[ωB97X-D3(BJ)] gaseous Ti(SiH3)(NMe2)3, name: tris(dimethylamido)(silyl)titanium: r(Ti-Si) = 2.576 Å, distance from the titanium centre to a ligand nitrogen atom = 1.873 Å, ∠N–Ti–N = 114 degrees, smallest angle subtended at titanium by its nitrogen and silicon neighbours = 104 degrees, maximum N-Ti-Si angle = 105 degrees